Computed values

Within HISS, an O vacancy with added Cl near the interface of amorphous Al2O3 on amorphous SiO2 (0.6 Å into the amorphous Al2O3 from interface 1) (remark: one site in one model; a lower structure may be missing; not checked against measurements) is found to have a detachment energy of chlorine as a free atom when the Fermi level lies at the valence band edge of amorphous Al2O3 of 0.27 eV and a binding energy with respect to atomic Cl (positive = exothermic binding) at EF = EV + Eg/2 of amorphous Al2O3 of 3.52 eV.